Calculated properties

Calculations on tetrabromosilane (SiBr4) [P21/c] with PBE0@PBE yield a calculated band gap of 6.1 eV.